DFT results

- WMo3S3Te5 in Pm, substitutional P on the S site (P_S) (site 1 of 3), P doping level: 8.33%: hybrid DFT (HSE06) calculated largest energy gap near the Fermi level 0.872 eV, calculated HOMO-LUMO energy gap ΔE_HL 0.000 eV